compound  symmetry  system  theory  remark  result
HfO2:(Ba,Mo) in the polar Pca2₁ phase, on 3.12% and 3.12% of cation sites respectively  -  fully relaxed, one Hf30BaMoO64 special quasirandom structure (SQS), single-domain, x_1 along the long axis and x_3 along P, with P referenced to fluorite  LDA  not checked against measurements; uncertain, as one strain is very soft  piezoelectric constant d31 -3.5 pm/V; piezoelectric constant d32 -1.2 pm/V; piezoelectric constant d15 -1.9 pm/V; piezoelectric constant d24 9.2 pm/V
HfO2 (Pbcn, SG 60) with scandium at 6.25% of cation sites, charge neutrality being kept by oxygen vacancies at 1.56% of oxygen sites  -  ε_xx = ε_yy = +3% referred to the polar phase's (111) plane, this phase's own lowest-energy orientation, one SQS realization, Hf30Sc2O63  HSE06 on r²SCAN+rVV10 geometries  not checked against measurements  highest filled level relative to the polar Pca21 film's (aligned at the anions) -0.31 eV; lowest empty level relative to the polar Pca21 film's (aligned at the anions) -0.08 eV
amorphous indium gallium oxide with an atomic In:Ga ratio of 1:5  -  O atom (bonded to 1 In and 2 Ga; 2.21 Å from the defect) (the lower in coupling of 2 such) at an O vacancy (charge +2; the missing O was bonded to 3 Ga; nearest metals Ga at 1.8 Å, Ga at 1.9 Å, Ga at 3.3 Å, Ga at 3.5 Å and Ga at 3.6 Å)  r2SCAN  such values missed their lab check; a learned potential made the glass; includes a lasting rearrangement of the glass; the sign means little, as η is near 1  quadrupole coupling C_Q of ¹⁷O -3.11 MHz; field-gradient asymmetry η 0.97
Al_3 cluster on the clean RuO2(110) surface  -  prior to any reaction with the substrate  r²SCAN+rVV10  this method missed its lab check; rests on an intact structure that is metastable against reacting with the surface; the slab's magnetism may be an artefact  energy of the heaped or upright form less the flat-lying form 1.57 eV
monoclinic ZrO2  P21/c  C on O's site next to Si on Zr's site, charge +3, spin 1/2, on the O site with 3 Zr at a mean 2.09 Å, about C1 symmetry, nucleus: Zr with 7 O at 2.03 to 2.35 Å, 3.37 Å from the atom with the most spin  HSE06  the isotropic part is numerically unsure by about 3 MHz; the isotropic part lacks core polarization  principal ⁹¹Zr hyperfine value (smallest in size) -4.52 MHz; principal ⁹¹Zr hyperfine value (middle in size) -4.74 MHz; principal ⁹¹Zr hyperfine value (largest in size) -7.79 MHz
amorphous InGaZnO_x (In/Ga/Zn molar ratio 1/4/1)  -  O atom (bonded to 3 Ga; 2.89 Å from the defect) at an O vacancy (charge +2; the missing O was bonded to 3 Ga; nearest metals Ga at 2.4 Å, Ga at 2.8 Å, Ga at 2.9 Å, Ga at 3.2 Å and Ga at 3.3 Å)  HSE06 on r²SCAN geometries  such values missed their lab check; a learned potential made the glass; includes a lasting rearrangement of the glass  quadrupole coupling C_Q of ¹⁷O 5.12 MHz
m-hafnium oxide  -  vanadium substituting for hafnium, charge -1, spin 1, about C1 symmetry, nucleus: Hf with 7 O at 2.04 to 2.25 Å, 3.4 Å from the atom with the most spin  HSE06  hardly checked against measurements for such a metal; the isotropic part lacks core polarization  principal ¹⁷⁷Hf hyperfine value (smallest in size) 2.33 MHz; principal ¹⁷⁷Hf hyperfine value (middle in size) 2.48 MHz; principal ¹⁷⁷Hf hyperfine value (largest in size) 2.82 MHz
β-Si3N4(0001) functionalized with NH2 at 6.0/nm² and NH at 6.0/nm²  -  band of the wag of NH2 bonded to Hf and Si (the 2nd highest in wavenumber of 3 such; one mode per cell) at the reacting site after the step N-H* + HfCl4 → N-HfCl3* + HCl, A_cell = 1.5 nm²  rev-vdW-DF2  not checked against measurements; the product may have lower forms  infrared intensity (per cell, field normal to the surface) 26 km/mol
gas-phase dissociation BCl2(dmae) → BCl(dmae) + Cl  -  dmae: 2-dimethylaminoethoxo  CCSD(T)//ωB97X-D3(BJ)  not checked against measurements  bond dissociation energy at 0 K 5.15 eV
SiMe3(NMe2) adsorbed on bare tetragonal SrTiO3(001), SrO-ended  -  non-dissociative adsorption, θ = 0.83 nm⁻²  rev-vdW-DF2//r²SCAN+rVV10  not checked against measurements; the real surface's reconstruction is left out  adsorption energy (negative if bound) -0.88 eV
(10-10) surface of α-quartz SiO2 bearing 7.6 vicinal silanols per nm²  -  band of the O-H stretch of hydrogen-bonded OH bonded to Hf and Si (the lower in wavenumber of 2 such; one mode per cell) at the reacting site after the step O-H* + HfCl4 → O-HfCl3* + HCl, A_cell = 1.3 nm²  r²SCAN+rVV10  not checked against measurements; the product may have lower forms  infrared intensity (per cell, field normal to the surface) 2.9 km/mol
reaction CH3CH(CH3)CH3* → CH3CH(CH2)CH3* + H* on Al-terminated γ-TiAl(110) precovered with 4.4 Al(CH3) per nm²  -  lateral cell area: 1.37 nm²  harmonic transition-state theory on RPBE//rev-vdW-DF2  -  log10 of the backward rate constant in s⁻¹ (300 °C, per site at unit coverages) 5.3; log10 of the reaction probability per collision from the gas (300 °C, if the layer doesn't block it) -25.8
gaseous W(CO)5(PH3)  -  name: pentacarbonyl(phosphine)tungsten  binary-encounter-Bethe (BEB) theory on G0W0 levels//ωB97X-D3(BJ)  not checked against measurements  total electron-impact ionization cross section at 50 eV 24.4 Å²; total electron-impact ionization cross section at 70 eV 26.2 Å²; total electron-impact ionization cross section at 100 eV 25.9 Å²; total electron-impact ionization cross section at 200 eV 21.2 Å²; total electron-impact ionization cross section at 500 eV 12.8 Å²; total electron-impact ionization cross section at 1000 eV 7.85 Å²
Si–O bond scission in Si(CH3)(OH)2-OSiH3, a molecular model of low-k organosilicate glass, via acidic hydrolysis with H3O⁺ in water  -  explicit solvation by 4 further H2O, 1 mol dm⁻³ etchant, by an associative mechanism  r²SCAN-D4/SMD//B3LYP-D4  this method missed its lab check; probably too high, as the hydronium must stay beside the bond  Gibbs energy of the reactant complex relative to the separated reactants (25 °C) 15.8 kJ/mol; Gibbs energy of the intermediate relative to the separated reactants (adduct, 25 °C) 79.0 kJ/mol; Gibbs energy of the second transition state relative to the separated reactants (Si-O breaks and H transfer, 25 °C) 78.0 kJ/mol; Gibbs energy of the product complex relative to the separated reactants (25 °C) 36.5 kJ/mol
Nb4N3  #139  vacancy-mediated molybdenum diffusion, occupying the Nb lattice site, associated with a missing Nb atom  optB86b-vdW on r²SCAN geometries  not checked against measurements  solute-vacancy binding energy (positive if they attract) 0.00 eV
bixbyite indium oxide  #206  manganese substituting for indium (Mn_In), indium site having 6 oxygen neighbours, mean distance 2.19 Å, excess of spin-up over spin-down worth 3 μB at charge +1 and 4 μB at charge 0, charge +1 relaxed to a metastable form  DD-r²SCAN  such values missed their lab check  vertical emission energy if radiative (electron capture at charge +1) 0.25 eV; vertical photoionization energy (electron release from charge 0) 2.90 eV
BiSbTe3  P2/m  P on Sb's site, an ordered alloy, with the pure elements as reservoirs  rev-vdW-DF2 with HSE06 band edges  an unsure finite-size correction; not checked against measurements  formation energy with Fermi level in mid gap 0.84 eV; most stable charge with Fermi level in mid gap 0.00 e
clean Si(001)-2×1  -  band of the bend of H bonded to Si and Sn (the higher in wavenumber of 2 such; one mode per cell) at the reacting site after the step SnH4(g) → SnH3* + H* (at neighbouring atoms of two dimers in one row (bare Si and bare Ge)), 2.4 nm² cell  PBEsol  the product may have lower forms  harmonic wavenumber 624 cm-1
zinc blende AlN with Sr on 12.5% of the cation sites and Ge on 12.5% of the cation sites  -  stress-free, one quasi-random Al36Sr6Ge6N48 cell  LDA  not checked against measurements  lattice constant a 4.483 Å
SiH2CH3 adsorbed on Si-terminated PtSi(011) (axes b < a < c) precovered with 3.8 CH3 per nm²  -  lateral cell area: 1.58 nm²  r²SCAN+rVV10//rev-vdW-DF2  the same calculation in rev-vdW-DF2 missed its lab check on clean surfaces  formation energy (against CH4(g), SiH4(g) and H2(g)) -0.85 eV; change in adsorption energy from the clean surface (positive if weaker) 0.07 eV
one adsorbed Mn atom on a (110)-oriented Mo substrate compressed by 3% along both in-plane directions  -  -  transition-state theory on PBEsol with r²SCAN+rVV10's prefactor  not checked against measurements  rate per path of hopping in the easiest direction (25 °C) 2.1e+07 s⁻¹; rate per path of hopping in the easiest direction (100 °C) 2.1e+08 s⁻¹; rate per path of hopping in the easiest direction (250 °C) 3e+09 s⁻¹; rate per path of hopping in the easiest direction (400 °C) 1.3e+10 s⁻¹
polar o-Hf0.25Zr0.75O2 with 12.5% of the cations replaced by Ga and 3.12% of the O sites left vacant as compensation  -  fully relaxed, one Zr21Hf7Ga4O62 special quasirandom structure (SQS), single-domain, x_1 along the long axis and x_3 along P, with P referenced to fluorite  LDA  not checked against measurements; the polar phase is strongly distorted  piezoelectric constant d33,f of a clamped film (along c) -4.77 pm/V
(100) germanium with a 2×1 dimer reconstruction and every dimer atom singly H-terminated  -  etch step (*Ge)GeF3 → *GeF + GeF2(g) (GeF2 leaving; once the site has reacted with 2 HF), 1.28 nm² slab model  rev-vdW-DF2//r²SCAN+rVV10  r2SCAN+rVV10 missed its lab check on desorption; may include the relief of strain in an etched pit  reaction energy (to the separated products) 0.87 eV
surface-bound SiBrN(CH3)2 on (210)-oriented HfSi (silicon termination, axial lengths b < c < a)  -  -  r²SCAN+rVV10//rev-vdW-DF2  the same calculation in rev-vdW-DF2 missed its lab check  formation energy (against CH4(g), NH3(g), SiH4(g), HBr(g) and H2(g)) -0.70 eV